First-principles data

We ran HSE06+SOC on the junction between In0.1875Al0.6875Ga0.125P and In0.125Al0.5625Ga0.3125P on AlAs(110) and found that its conduction-band offset (second layer minus the first layer) is 0.0403 eV, its valence-band offset (first layer minus the second layer) is -0.106 eV, its calculated Eg(first layer) is 2.09 eV and its calculated Eg(second layer) is 2.03 eV.

When the junction between KTaO3 and SrSnO3 on KTaO3(001) is calculated with a dielectric-dependent hybrid+SOC (remark: this method failed a lab check: barrier for electrons), the conduction-band offset (second layer minus the first layer) is 0.322 eV.

We ran HSE06+SOC on the junction between InAs and In0.25Ga0.75As0.375Sb0.625 on InAs(001) and found that its conduction-band offset (second layer minus the first layer) is 0.455 eV, its valence-band offset (first layer minus the second layer) is -0.441 eV, its calculated Eg(first layer) is 0.300 eV and its calculated Eg(second layer) is 0.313 eV.

We ran HSE06+SOC on GaAs/In0.1875Al0.25Ga0.5625P on GaAs(001) and found that its conduction-band offset (second layer minus the first layer) is 0.128 eV, its valence-band offset (first layer minus the second layer) is 0.505 eV, its calculated Eg(first layer) is 1.30 eV and its calculated Eg(second layer) is 1.94 eV.

We ran HSE06+SOC on the junction between GaSb and Al0.875Ga0.125Sb on AlAs0.125Sb0.875(001) and found that its conduction-band offset (second layer minus the first layer) is 0.397 eV, its valence-band offset (first layer minus the second layer) is 0.388 eV, its calculated Eg(first layer) is 0.598 eV and its calculated Eg(second layer) is 1.38 eV.

When In0.0625Ga0.9375As/AlAs0.25P0.75 on GaAs(001) is calculated with HSE06+SOC, the conduction-band offset (second layer minus the first layer) is -0.156 eV, the valence-band offset (first layer minus the second layer) is 0.835 eV, the calculated Eg(first layer) is 1.19 eV and the calculated Eg(second layer) is 1.87 eV.

We ran HSE06+SOC on GaAs/AlAs0.75P0.25 on GaAs(110) and found that its conduction-band offset (second layer minus the first layer) is 0.00933 eV, its valence-band offset (first layer minus the second layer) is 0.668 eV, its calculated Eg(first layer) is 1.30 eV and its calculated Eg(second layer) is 1.98 eV.

When In0.4375Al0.5625As/Al0.75Ga0.25As0.6875Sb0.3125 on GaAs(001) is calculated with HSE06+SOC, the conduction-band offset (second layer minus the first layer) is 0.00394 eV, the valence-band offset (first layer minus the second layer) is -0.333 eV, the calculated Eg(first layer) is 1.67 eV and the calculated Eg(second layer) is 1.34 eV.

We ran HSE06+SOC on InAs0.0625P0.9375/In0.625Ga0.375As0.875P0.125 on InP(110) and found that its conduction-band offset (second layer minus the first layer) is -0.272 eV, its valence-band offset (first layer minus the second layer) is -0.374 eV, its calculated Eg(first layer) is 1.31 eV and its calculated Eg(second layer) is 0.667 eV.

We ran a dielectric-dependent hybrid+SOC on β-Ga2O3/β-Al0.5In0.5GaO3 on β-Al0.5In0.5GaO3(010) and found that its conduction-band offset (second layer minus the first layer) is 0.0196 eV, its calculated Eg(first layer) is 4.80 eV and its calculated Eg(second layer) is 4.68 eV.

We ran HSE06+SOC on the junction between Ge0.875Sn0.125 and Ge on Ge0.9Sn0.1(001) and found that its conduction-band offset (second layer minus the first layer) is 0.137 eV, its valence-band offset (first layer minus the second layer) is 0.0670 eV, its calculated Eg(first layer) is 0.280 eV and its calculated Eg(second layer) is 0.484 eV.

When β-AlIn0.5Ga0.5O3/β-Al0.75In0.5Ga0.75O3 on β-Ga2O3(−201) is calculated with a dielectric-dependent hybrid+SOC, the conduction-band offset (second layer minus the first layer) is -0.0919 eV, the calculated Eg(first layer) is 5.13 eV and the calculated Eg(second layer) is 4.97 eV.

When the junction between In0.1875Al0.5625Ga0.25Sb and Al0.125Ga0.875As0.0625Sb0.9375 on GaAs0.0625Sb0.9375(001) is calculated with HSE06+SOC, the conduction-band offset (second layer minus the first layer) is -0.383 eV, the valence-band offset (first layer minus the second layer) is -0.0808 eV, the calculated Eg(first layer) is 1.16 eV and the calculated Eg(second layer) is 0.699 eV.

We ran HSE06+SOC on the junction between In0.5625Ga0.4375As0.125P0.875 and In0.125Ga0.875As on GaAs(001) and found that its conduction-band offset (second layer minus the first layer) is -0.200 eV, its valence-band offset (first layer minus the second layer) is -0.385 eV, its calculated Eg(first layer) is 1.67 eV and its calculated Eg(second layer) is 1.09 eV.

When GaAs0.3125P0.6875/Al0.6875Ga0.3125P on AlP(001) is calculated with HSE06+SOC, the conduction-band offset (second layer minus the first layer) is -0.430 eV, the valence-band offset (first layer minus the second layer) is 0.655 eV, the calculated Eg(first layer) is 2.00 eV and the calculated Eg(second layer) is 2.22 eV.

We ran a dielectric-dependent hybrid+SOC on the junction between YGaO3 and CaTiO3 on YGaO3(001) (remark: this method failed a lab check: barrier for electrons) and found that its conduction-band offset (second layer minus the first layer) is -2.25 eV.

We ran HSE06+SOC on the junction between Si0.5625Ge0.4375 and Si on Si0.75Ge0.25(001) and found that its conduction-band offset (second layer minus the first layer) is -0.307 eV, its valence-band offset (first layer minus the second layer) is 0.333 eV, its calculated Eg(first layer) is 0.936 eV and its calculated Eg(second layer) is 0.961 eV.

When InAs/In0.5Al0.1875Ga0.3125As0.8125Sb0.1875 on InAs(001) is calculated with HSE06+SOC, the conduction-band offset (second layer minus the first layer) is 0.332 eV, the valence-band offset (first layer minus the second layer) is -0.158 eV, the calculated Eg(first layer) is 0.300 eV and the calculated Eg(second layer) is 0.473 eV.

We ran a dielectric-dependent hybrid+SOC on the junction between SrHfO3 and YInO3 on YInO3(001) (remark: this method failed a lab check: barrier for electrons) and found that its conduction-band offset (second layer minus the first layer) is -0.855 eV.

We ran a dielectric-dependent hybrid+SOC on PbSnO3/PbHfO3 on LaInO3(001) (remark: this method failed a lab check: barrier for electrons) and found that its conduction-band offset (second layer minus the first layer) is 0.634 eV.

When Si0.875Sn0.125/Si0.40625Ge0.59375 on Si0.25Ge0.75(001) is calculated with HSE06+SOC, the conduction-band offset (second layer minus the first layer) is 0.242 eV, the valence-band offset (first layer minus the second layer) is -0.151 eV and the calculated Eg(second layer) is 0.860 eV.

When the junction between Ge and Si0.0625Ge0.9375 on Si0.1875Ge0.8125(110) is calculated with HSE06+SOC, the conduction-band offset (second layer minus the first layer) is 0.0255 eV, the valence-band offset (first layer minus the second layer) is 0.0643 eV, the calculated Eg(first layer) is 0.662 eV and the calculated Eg(second layer) is 0.752 eV.

When the junction between Al0.6875Ga0.3125As0.875Sb0.125 and Al0.1875Ga0.8125As on GaAs(001) is calculated with HSE06+SOC, the conduction-band offset (second layer minus the first layer) is -0.0702 eV, the valence-band offset (first layer minus the second layer) is -0.0217 eV, the calculated Eg(first layer) is 1.63 eV and the calculated Eg(second layer) is 1.53 eV.

We ran a dielectric-dependent hybrid+SOC on the junction between β-Al0.5In0.25Ga1.25O3 and β-Al0.75In0.25GaO3 on β-Al0.5In0.25Ga1.25O3(−201) and found that its conduction-band offset (second layer minus the first layer) is 0.235 eV, its calculated Eg(first layer) is 5.13 eV and its calculated Eg(second layer) is 5.46 eV.